DFT results

Co3GaSnS2 (R-3m) was studied in DFT-PBE, where its heat of formation equals -0.35 eV atom⁻¹. Within hybrid DFT (HSE06), zirconium(IV) fluoride (P2_1/c) is found to have a calculated minimum direct band gap of 7.88 eV. SrP2O4F4 (C2/c) was studied in DFT (r2SCAN), where its density ρ equals 3.63 g/cm^3, its ΔE vs. competing phases equals 21 meV/atom and its atomization energy per atom equals 5.02 eV atom⁻¹. Within DFT-PBE, HfPtBi (F-43m) is found to have a magnetization M of 0.00 μB/atom. La2CeO5 (Pnma) was studied in hybrid DFT (HSE06), where its calculated band gap equals 3.61 eV. CuCrF6 (R32) was studied in r²SCAN+U, where its magnetization M equals 0.00 μB/atom. Within DFT-PBE, CsBaLuI6 (P312) is found to have a density ρ of 3.87 g/cm^3 and an atomization energy per atom of 3.19 eV atom⁻¹. SrMgZnN2 (Pnma) was studied in HSEsol, where its calculated band gap equals 2.67 eV.